DFT results

formula  system  functional  remark  result
CH3N(CH3)CH2CH2NCH adsorbed on the Al-terminated Ni2Al3(10-11) surface  -  rev-vdW-DF2  this method missed its lab check  formation energy taking CH4(g), NH3(g) and H2(g) as reference states 3.25 eV
V_Ga near the HfO2/(0001)-oriented GaN interface  GaN side of interface 1, 6.1 Å in, Ga-face GaN(0001) in contact with HfO2, bonded to 4 N, E_F at VBM of GaN, against α-Ga  HISS  one site in one model; a broken-symmetry spin state; a hybrid's energy for a metal is a doubtful reference; not checked against measurements  ΔH_f (q = +1) 6.73 eV